First-principles data

| formula | case | method | result |
|---|---|---|---|
| isolated system of one neutral oxygen atom and one neutral niobium atom | lowest-energy state found, separate α and β spatial orbitals | scalar-relativistic r2SCAN | ⟨S²⟩ at 1 Å 3.75; ⟨S²⟩ at 1.1 Å 3.76; ⟨S²⟩ at 1.2 Å 3.76; ⟨S²⟩ at 1.3 Å 3.76; ⟨S²⟩ at 1.4 Å 3.76 |
| isolated system of one neutral fluorine atom and one neutral aluminum atom | lowest-energy state found, separate α and β spatial orbitals | scalar-relativistic r2SCAN | ⟨S²⟩ at 0.35 Å 2.02; ⟨S²⟩ at 0.4 Å 2.02; ⟨S²⟩ at 0.45 Å 2.02; ⟨S²⟩ at 0.5 Å 2.02; ⟨S²⟩ at 0.6 Å 2.01; ⟨S²⟩ at 0.7 Å 2.02 |
| isolated system of one neutral boron atom and one neutral aluminum atom | lowest-energy state found, separate α and β spatial orbitals | scalar-relativistic r2SCAN | ⟨S²⟩ at 1.3 Å 2.37; ⟨S²⟩ at 1.4 Å 2.46; ⟨S²⟩ at 1.5 Å 2.49; ⟨S²⟩ at 1.6 Å 2.49; ⟨S²⟩ at 1.8 Å 2.44 |
| isolated system of one neutral strontium atom and one neutral antimony atom | lowest-energy state found, separate α and β spatial orbitals | scalar-relativistic r2SCAN | ⟨S²⟩ at 0.7 Å 0.75; ⟨S²⟩ at 0.8 Å 0.75; ⟨S²⟩ at 0.9 Å 0.75; ⟨S²⟩ at 1 Å 0.75; ⟨S²⟩ at 1.1 Å 0.75; ⟨S²⟩ at 1.2 Å 0.75 |
| isolated system of one neutral niobium atom and one neutral ruthenium atom | lowest-energy state found, separate α and β spatial orbitals | scalar-relativistic r2SCAN | ⟨S²⟩ at 0.3 Å 3.75; ⟨S²⟩ at 0.35 Å 0.76; ⟨S²⟩ at 0.4 Å 1.45; ⟨S²⟩ at 0.45 Å 3.76; ⟨S²⟩ at 0.5 Å 3.76; ⟨S²⟩ at 0.6 Å 3.76 |
| isolated system of one neutral zirconium atom and one neutral lead atom | lowest-energy state found, separate α and β spatial orbitals | scalar-relativistic r2SCAN | ⟨S²⟩ at 2.4 Å 6.09; ⟨S²⟩ at 2.6 Å 6.07 |
| an isolated pair of neutral S and Mn atoms | lowest electronic state found, spin-unrestricted | scalar-relativistic r2SCAN | ⟨S²⟩ at 1.8 Å 8.81 |
| isolated system of one neutral antimony atom and one neutral thallium atom | lowest-energy state found, separate α and β spatial orbitals | scalar-relativistic r2SCAN | ⟨S²⟩ at 2.6 Å 2.01 |